Within r2SCAN on HSE06 geometries, substitutional rhenium on the silicon site in beta-Si₃N₄ (space group P6₃/m) (+1 charge state, spin-1, near-Cs symmetry) is found to have a spin population summed over all N atoms of 0.58 electrons, a spin population summed over all Re atoms of 1.30 electrons and a spin population summed over all Si atoms of 0.12 electrons.
An O atom (bonded to 3 Zn; 2.85 Å from the defect) at an O vacancy holding one H (charge +1; as H on metal; the missing O was bonded to 3 Zn; nearest metals Zn at 1.7 Å, Zn at 1.8 Å, Zn at 2.7 Å, Zn at 2.9 Å and Zn at 3.2 Å) in amorphous ternary oxide containing indium and zinc in a mole ratio of 1 to 2 was studied in HSE06 on r2SCAN geometries (remark: such values missed their lab check; a learned potential made the glass), where its ¹⁷O QCC (C_Q) equals 5.37 MHz.
Within r2SCAN on r2SCAN+rVV10 geometries, one H2 molecule in La₂Si₂O₇ (amorphous) (at one cell's bottleneck, in a ring of 3 La, 2 Si and 5 O atoms, centred 1.97 Å from the nearest atom of the undisturbed glass, closest contact H to O 1.99 Å) (remark: not checked against measurements; a learned potential made the glass; bonds of the glass change; the barrier is only a lower bound for its path; a lower path may be missing) is found to have a percolation barrier for permeation through the glass, measured from the free gas of 0.97 eV and a diffusion activation energy ED (maximum along the most favourable pathway through the glass, measured from the most stable site) of 1.10 eV.
Within ωB97M-V/C-PCM//B3LYP-D4, the aqueous reaction NH2OH + H15FOSi10 (SMILES O[Si]1(F)[SiH]2[SiH2][SiH]3[SiH2][SiH]([SiH2]2)[SiH2][SiH]1[SiH2]3) → H18FNO2Si10 (SMILES NO[Si](O)(F)[SiH]1[SiH2][SiH]2[SiH2][SiH2][SiH2][SiH]([SiH2]2)[SiH2]1) (undissociated molecules at 1 mol/L in pure water, no explicit solvent) (remark: checked against only a few measurements) is found to have a reaction free energy at 25 °C of -64.3 kJ/mol.